Simulation summary

Task: estimate the HSE result for In substituting for Ge (site 2 of 2) in Ge2Bi2Te5 (R3m) (1 in 8) (remark: doubtful: it includes the strain energy of another functional's geometry).
Answer: substitution energy -0.32 eV